{"compound": "MgY₃N", "space_group": "Pmmm", "method": "LDA", "mean atomic volume [Å³/atom]": 22.2}
{"compound": "thallium(I) iodate (TlIO₃)", "space_group": "R3m", "method": "HSE06", "calculated band gap Eg [eV]": 3.80}